DFT results

HSE06 (relaxed in HSE06) predicts that missing oxygen atom in an amorphous InGaZnO₄ network quenched at 270 K/ps (remark: a learned potential made the glass; not checked against measurements; the RPA puts such levels lower in energy; some of its traps are shallow in r2SCAN, and may ionise in a larger cell) has a standard deviation over sites of the transition level ε(+2/0), including any exothermic hop at each charge of 0.36 eV.